{"formula": "IrHCl2 adsorbed on Ir(111)", "xc": "rev-vdW-DF2", "remark": "some starts fell apart, so it may be short-lived", "net Bader charge of the adsorbate [e]": -0.36, "adsorption-induced work function shift Δφ for a surface area of 1.03 nm² per adsorbate [eV]": 0.34, "top harmonic vibrational frequency of the adsorbed species [cm⁻¹]": 1582}
{"formula": "SrTiO3 (perovskite, 4 f.u. cell, 1 Zr in place of Ti)", "case": "film orientation: (001), biaxial strain: +3%, SG: P1", "xc": "r²SCAN+rVV10", "remark": "not checked against measurements; for one orientation of the dopants; its symmetry isn't settled", "maximum O displacement from the ideal position [angstrom]": 0.32}
{"formula": "gas-phase reaction HfCl4 + cyclo[OSiH2OSiH2] → Hf(OSiH2OSiH2Cl)Cl3", "case": "second reactant: a molecular model of a siloxane ring of two Si; surface modeled: silica", "xc": "CCSD(T)//ωB97X-D3(BJ)", "remark": "not checked against measurements; its basis overbinds saddles with such heavy atoms, so the barrier is probably too low", "enthalpy of activation at 298 K (singlet pathway, from separated reactants) [kJ mol⁻¹]": -47.6}
{"formula": "Si(110), with one H on each top Si atom", "case": "etch step (*Si)(*SiH)2SiH + HBr(g) → (*Si)(*SiH)SiHBr + *SiH2 (HBr breaking the Si-Si chain bond), 1.25 nm² cell", "xc": "HSE06-D3(BJ)//r²SCAN+rVV10 with a ωB97M-V cluster correction", "remark": "r2SCAN+rVV10 missed its lab check on barriers", "activation barrier relative to the adsorbed reactants [eV]": 1.76, "relative TS energy (separated reactants = 0) [eV]": 1.61, "reverse activation energy [eV]": 1.66, "overall E_a (max. rise from any state to a later state) [eV]": 1.76}
{"formula": "β-Si3N4(0001) with NH2 and NH coverages of 6.0 and 6.0 nm⁻²", "case": "band of the rock of NH2 bonded to Si (3 modes per cell) at the reacting site before the step N-H* + Hf(OMe)4 → N-Hf(OMe)3* + MeOH, 1.5 nm² surface cell", "xc": "rev-vdW-DF2", "remark": "not checked against measurements; less sure, as it couples to atoms that were held", "surface-normal component of the infrared intensity per cell [km/mol]": 5.5}
{"formula": "SrIn4", "sg": "I4/mmm", "case": "r2SCAN structure", "xc": "r²SCAN + Boltzmann transport with a constant mean free path", "remark": "not checked against measurements", "three-axis-averaged transverse orbital Δρ/ρ(0) at Bℓ = 100 T nm (ℓ the mean free path) [%]": 6.1, "three-axis-averaged transverse orbital Δρ/ρ(0) at Bℓ = 1000 T nm (ℓ the mean free path) [%]": 94, "orbital LMR at B × MFP = 100 T nm (mean of three axes) [%]": 3.3, "orbital LMR at B × MFP = 1000 T nm (mean of three axes) [%]": 37}
{"formula": "homogeneous gas-phase protolytic reaction between TiF4 and HCl producing TiClF3 and HF", "xc": "ωB97X-D3(BJ)", "ΔS_rxn at 298 K and 1 bar [J/(mol K)]": 9.4, "ΣZPE(products) − ΣZPE(reactants) [kJ mol⁻¹]": 4.3}
{"formula": "monolayer h-BN", "case": "etch step ClF3(g) → ClF2 (near the surface, with no covalent bond to it) + F (on 1 B), where the ClF2 is held as an anion (ClF3 breaking its Cl-F bond), 1.35 nm² cell", "xc": "HSE06-D3(BJ)//r²SCAN+rVV10", "remark": "not checked against measurements", "pre-reaction adsorption energy (negative = favorable) [eV]": -0.22}
{"formula": "TS2 of Si-N scission by HF(aq) (silicon nitride modeled as the cluster Si(NHSiH3)(OH)2-NHSiH3)", "case": "3 further explicit waters, etchant at 1 mol/L, associative path; at this point: Si-N breaks", "xc": "B3LYP-D4/C-PCM", "Si–N(leaving group) distance [angstrom]": 2.660, "imaginary frequency magnitude [cm⁻¹]": 74}
{"formula": "C54-TiSi2", "case": "Sn-on-Ti substitution next to a Ti vacancy, in the energetically most favorable arrangement on its migration route", "xc": "RPBE", "remark": "a rival form or path lies close; not checked against measurements", "relaxation volume [Å³]": 9.0}
{"formula": "CHCHCHCC adsorbed on Al-terminated RuAl(100)", "xc": "r²SCAN+rVV10//rev-vdW-DF2", "remark": "the same calculation in rev-vdW-DF2 missed its lab check", "formation energy relative to CH4(g) and H2(g) [eV]": 7.90}
{"formula": "Mg interstitial in hydrogenated amorphous silicon carbonitride (a-SiCN:H, 39 at.% H)", "case": "averaged over the lowest-energy site in each cell", "xc": "DD-PBE0 on r²SCAN geometries", "remark": "not checked against measurements; the glass is a bond-switching model", "transition level ε(2+/0) measured from the VBM [eV]": 2.37}
{"formula": "a-InGaZnO4 (cooling rate 270 K/ps)", "case": "Zn atom (bonded to 4 O; 3.90 Å from the defect) at an O vacancy (charge 0; the missing O was bonded to 1 In, 1 Ga and 2 Zn; nearest metals Ga at 1.5 Å, In at 1.9 Å, Zn at 2.2 Å, Zn at 2.5 Å and In at 3.5 Å)", "xc": "LAK on r²SCAN geometries", "remark": "such values missed their lab check; a learned potential made the glass", "electric quadrupole interaction constant C_Q(⁶⁷Zn) [MHz]": 22.9}
{"formula": "bare Ru(0001)", "case": "reaction Pt(MeCp)Me3 → C9H15Pt* + H* (dissociative adsorption), 1.01 nm² cell", "xc": "r²SCAN+rVV10", "Bader atomic charge Q(C) of the reacting atom in the transition-state structure [e]": -0.09, "Bader atomic charge Q(H) of the reacting atom in the transition-state structure [e]": 0.00}
{"formula": "polar orthorhombic ZrO2 with Ge substituting for 6.25% of the cations", "case": "ε = 0% (biaxial), (111) film, Zr30Ge2O64 SQS supercell, uniform P reversal, spacer and polar layers trading places", "xc": "r²SCAN+rVV10", "remark": "this method missed its lab check; real films switch at far lower fields", "E_c,int from the path's maximum slope, forward direction [MV/cm]": 6.0, "intrinsic coercive field from max. dE/dP along the path, backward switching [MV/cm]": 6.0}
{"formula": "epitaxial Cu strained to the in-plane lattice of Pt(110)", "xc": "DFT (PBEsol)", "remark": "the same calculation in r2SCAN+rVV10 missed its lab check on wetting", "formation energy per atom of monolayer 1 relative to the unstrained bulk metal (negative = wetting) [eV]": -0.52, "incremental formation energy per atom of layer 2 vs. unstrained bulk metal [eV]": 0.27, "Δγ for the first monolayer, bulk-metal reference [J/m2]": -0.77, "monolayer binding energy per adatom, relative to atoms in vacuum, for the first ML (> 0 if bound) [eV]": 4.59, "subsurface burial energy of the first monolayer, per atom (negative if burial is favored) [eV]": 0.37}